gaseous BH3(OMe2), name: (dimethyl ether)trihydridoboron
functional: CCSD(T)//ωB97X-D3(BJ)
remark: not checked against measurements; the ion is at best metastable
E(neutral) − E(anion) at the optimised anion geometry (weakly bound fragments): 0.21 eV

gaseous Ni(NMe2)2, name: bis(dimethylamido)nickel
functional: r²SCAN-D4//ωB97X-D3(BJ)
remark: not checked against measurements
first VDE of the corresponding monoanion: 1.25 eV

gaseous TeCl(NEtMe), name: chloro(ethylmethylamido)tellurium
functional: ωB97M-V//ωB97X-D3(BJ)
remark: not checked against measurements; spin-contaminated
first VDE of the corresponding monoanion: 3.04 eV

gaseous MnH(CO)3, name: tricarbonylhydridomanganese
functional: ωB97M-V//ωB97X-D3(BJ)
remark: not checked against measurements; spin-contaminated
first VDE of the corresponding monoanion: 1.91 eV

gaseous Ru(OH), name: hydroxoruthenium
functional: B2GP-PLYP-D3(BJ)//ωB97X-D3(BJ)
remark: not checked against measurements; a ground state's spin is unsure; not a one-electron transition, so may not be a spectrum's first strong band
first VDE of the corresponding monoanion: 1.05 eV

gaseous Ir(EtCp)(CO), name: carbonyl(ethylcyclopentadienyl)iridium
functional: ωB97M-V//ωB97X-D3(BJ)
remark: not checked against measurements
first VDE of the corresponding monoanion: 1.75 eV

gaseous MoCl2(CO), name: carbonyldichloromolybdenum
functional: B2GP-PLYP-D3(BJ)//ωB97X-D3(BJ)
remark: not checked against measurements
first VDE of the corresponding monoanion: 2.76 eV

gaseous AlCl3(NHMe2), name: trichloro(dimethylamine)aluminium
functional: r²SCAN-D4//ωB97X-D3(BJ)
remark: not checked against measurements; the ion is at best metastable
first VDE of the corresponding monoanion: 1.66 eV

gaseous CHClBr2, name: dibromochloromethane
functional: ωB97M-V//ωB97X-D3(BJ)
remark: not checked against measurements; spin-contaminated
E(neutral) − E(anion) at the optimised anion geometry (weakly bound fragments): 3.76 eV

gaseous La(CF3)2, name: bis(trifluoromethyl)lanthanum
functional: B2GP-PLYP-D3(BJ)//ωB97X-D3(BJ)
remark: not checked against measurements
VDE of the anion after isomerisation: 1.48 eV

gaseous C6F6, name: hexafluorobenzene
functional: PBE0-D3(BJ)//ωB97X-D3(BJ)
remark: not checked against measurements
first VDE of the corresponding monoanion: 1.62 eV

gaseous CFCl2Br, name: bromodichlorofluoromethane
functional: CCSD(T)//ωB97X-D3(BJ)
remark: not checked against measurements; spin-contaminated
first VDE of the corresponding monoanion: 2.80 eV

gaseous N2O, name: nitrous oxide
functional: CCSD(T)//ωB97X-D3(BJ)
remark: not checked against measurements; the ion is at best metastable
first VDE of the corresponding monoanion: 1.39 eV

gaseous CHCl, name: chloromethylene
functional: B2GP-PLYP-D3(BJ)//ωB97X-D3(BJ)
remark: not checked against measurements
first VDE of the corresponding monoanion: 1.56 eV

gaseous MeSO3H, name: methanesulfonic acid
functional: ωB97M-V//ωB97X-D3(BJ)
remark: not checked against measurements; spin-contaminated
E(neutral) − E(anion) at the optimised anion geometry (weakly bound fragments): 4.04 eV

gaseous Al(OH2), name: aquaaluminium
functional: B2GP-PLYP-D3(BJ)//ωB97X-D3(BJ)
remark: not checked against measurements
VDE of the anion after isomerisation: 1.22 eV

gaseous MnCp2, name: bis(cyclopentadienyl)manganese
functional: B2GP-PLYP-D3(BJ)//ωB97X-D3(BJ)
remark: not checked against measurements
first VDE of the corresponding monoanion: 1.32 eV

gaseous RuF3(OH), name: trifluoro(hydroxo)ruthenium
functional: r²SCAN-D4//ωB97X-D3(BJ)
remark: not checked against measurements
first VDE of the corresponding monoanion: 3.67 eV

gaseous Hthd, name: 2,2,6,6-tetramethyl-3,5-heptanedione (enol)
functional: r²SCAN-D4//ωB97X-D3(BJ)
remark: not checked against measurements; more diffuse functions might bind the anion more; the ion is at best metastable
first VDE of the corresponding monoanion: 0.29 eV

gaseous SeH(OEt), name: ethoxohydridoselenium
functional: ωB97M-V//ωB97X-D3(BJ)
remark: not checked against measurements; spin-contaminated
first VDE of the corresponding monoanion: 2.21 eV

gaseous ZnMe2(SMe2), name: (dimethyl sulfide)dimethylzinc
functional: B2GP-PLYP-D3(BJ)//ωB97X-D3(BJ)
remark: not checked against measurements; the ion is at best metastable
E(neutral) − E(anion) at the optimised anion geometry (weakly bound fragments): 3.49 eV

gaseous BMe2(NH3), name: amminedimethylboron
functional: PBE0-D3(BJ)//ωB97X-D3(BJ)
remark: not checked against measurements; the ion is at best metastable
E(neutral) − E(anion) at the optimised anion geometry (weakly bound fragments): 0.48 eV

gaseous RhCp(PF3), name: (cyclopentadienyl)(trifluorophosphine)rhodium
functional: ωB97M-V//ωB97X-D3(BJ)
remark: not checked against measurements
first VDE of the corresponding monoanion: 2.27 eV

gaseous WOS, name: oxosulfidotungsten
functional: r²SCAN-D4//ωB97X-D3(BJ)
remark: not checked against measurements
first VDE of the corresponding monoanion: 2.59 eV